Task: estimate the DFT (r2SCAN) result for As in Si(001) (Δμ_H = −0.21 eV).
Answer: surface energy 0.527 J/m², clearing potential -1.06 eV, distance to a phase boundary 0.046 eV and segregation energy -0.952 eV